First-principles data

[Mo(C2H4NO2)(OH)3(H2O)] dissolved in water (distorted octahedral, triplet, ligand bound by 1 amine N and 1 carboxyl O; ligand, in any protonation state: glycinate) was studied in B3LYP-D4/C-PCM with no outer waters, where its O–H distance for the bond involving the most positive hydrogen atom equals 0.972 Å, its zero-point energy equals 352.8 kJ/mol and its CN of Mo equals 6.

N substituting for O near the SiO2/GaN interfaces on both polar faces (1.3 Å into the amorphous SiO2 from interface 1, the Ga face, (0001), of GaN against SiO2, at a site bonded to 1 Ga + 1 Si) was studied in TASK (remark: one site in one model; shallow levels aren't counted; includes a wider rearrangement of the stack), where its stable defect charge at EF − EV = 0, with EV that of GaN equals 3 e and its equilibrium charge state with EF at the conduction band edge of GaN equals -1 e.

a free-standing (110) film of 6 cation layers cut from rutile (P42/mnm) SnO2 (2×1 cell, bare) was studied in r2SCAN+rVV10 (remark: not checked against measurements), where its mean QTAIM charge of the cations in cation plane 1 from the surface (top and bottom averaged) equals 2.52 e, its mean QTAIM charge of the cations in cation plane 2 from the surface (top and bottom averaged) equals 2.60 e and its mean QTAIM charge of the cations in cation plane 3 from the surface (top and bottom averaged) equals 2.60 e.

Within r2SCAN+rVV10, the reaction O-H* + Si2Cl6 → O-Si(SiCl3)Cl2* + HCl (first ligand exchange; SiCl3 = trichlorosilyl) on α-quartz SiO2(0001) with 9.7 geminal silanols per nm² (1.44 nm² cell) (remark: the saddle covers only part of the step) is found to have a difference in zero-point energy between the transition state and the adsorbed state of -0.04 eV and a ZPE(TS) − ZPE(separated reactants) of -0.03 eV.

Within B3LYP-D4/C-PCM, the first transition state in the aqueous cleavage of the B-O bond of B(OH)2-OSi(OH)3 (a cluster model of borosilicate glass) by acid hydrolysis with H3O⁺ (6 further explicit waters, etchant at 1 mol/L, associative path; at this point: B-O forms) is found to have a B–O(leaving group) distance of 1.385 Å, a magnitude of the imaginary wavenumber of 214 1/cm, a B···O distance for the bond being formed of 2.044 Å and an attack angle relative to the bond to the leaving group of 99 deg.

Within RPBE, Cl2 on unpassivated, bare Pt(111) (coverage 0.94 per nm², reacted: split into 2 × Cl (on Pt), 1 Cl-Cl bond opened) is found to have a length of the shortest adsorbate-to-surface Cl-Pt bond of 2.51 Å.

An O atom (bonded to 2 Ga and 2 Zn at 1.90 to 2.14 Å) in amorphous Ga-Zn oxide (Ga:Zn = 1:1) (defect-free, quenched sample 7) was studied in HSE06 on r2SCAN geometries (remark: such values missed their lab check; a learned potential made the glass), where its ¹⁷O quadrupolar coupling constant C_Q equals 2.73 MHz.

Within rev-vdW-DF2, the reaction CCC* → C2* + C* on Al-terminated D023-ZrAl3(110) (remark: not checked against measurements) is found to have a surface reaction energy ΔE, each adsorbate in its own cell of 1.42 eV.